Calculated properties

When Hf15RhC8N8 (space group P1) is calculated with r²SCAN, the bulk modulus is 242 GPa.

We ran r2SCAN+rVV10 on tetragonal GeS2 (space group I-42d) and found that its magnetization M is 0.00 μB per atom.

We ran HSE on the potassium gold chloride K5AuCl4 (space group C2/m) and found that its calculated band-gap energy is 3.97 eV.

We ran HSE06 (on a learned potential's structures, which DFT didn't relax again where its forces were small, with any size correction from that potential's own relaxations, and in HSE06's lattice) on CdZn4O5 (space group I-4m2) (remark: here with no correction for the supercell's size) and found that its HSE06 diffusion barrier for interstitial copper along the most favourable path is 0.728 eV.

When the copper iodide CuI3 (space group P2/c) is calculated with r2SCAN+rVV10, the bulk modulus is 18 GPa.

When a (10-12)-oriented surface of Ti-Ni-Be compound Ti2Ni3Be (space group P6_3/mmc) is calculated with r²SCAN, the workfunction is 3.80 eV.

When Pb8SnGe7F48 (space group P-1) is calculated with PBE0, the magnetization M is 0.00 μB per atom.

We ran r²SCAN on a (111)-oriented surface of palladium selenide Pd3Se4 (space group Fd-3m) and found that its workfunction is 4.99 eV.